Calculated properties

With r2SCAN meta-GGA, we obtain for a-SiOₓ with x = 1.5 and one extra Y atom (net charge +2, mean of per-cell minimum-energy sites) (remark: the glass is a bond-switching model; charge or spin leaves the guest in some cells) a M_tot of 1 μ_B.

Calculations on an As-for-Si substitution complexed with a vanadium-for-Si substitution in 4H-SiC (4H polytype, charge +1, spin 1/2, on the hexagonal site of Si and the quasi-cubic site of Si, about Cs symmetry, nucleus: V with 4 C at 1.94 to 2.02 Å, part of the defect and with the most spin) with DD-PBE0 on HSE06 geometries (remark: transition-metal guests' couplings missed their lab check; the orbital term is left out, and may be large) yield an isotropic hyperfine constant a_iso of vanadium-51 of -63.2 MHz and a b(⁵¹V) (A_∥ = a + 2b) of 83.3 MHz.

With HSE06 on r2SCAN+rVV10 geometries, we obtain for Ba-doped antipolar orthorhombic Pbca Hf0.5Zr0.5O2 with 3.12% Ba on the cation sites and 1.56% charge-compensating O vacancies on the O sites (on a (001) polar-phase template at 0% epitaxial strain, in its own energetically favored orientation, one Zr16Hf15BaO63 quasirandom configuration) (remark: not checked against measurements) a calculated band gap (counting any defect levels) of 5.5 eV.

With rev-vdW-DF2, we obtain for an ordered monolayer of the alcohol C8H18O (R-OH → RO* + H*, R = octyl, H* on a surface anion) on bare tetragonal SrTiO3(001), SrO-ended (grafting density 4.95 molecules/nm², 3 per simulation cell) (remark: not checked against measurements) a ΔE_rxn per molecule (vs uncoated surface + gas, negative if favourable) of -1.81 eV and an area-normalised energy of reaction between the uncoated substrate and the vapour (negative when exothermic) of -9.0 eV/nm².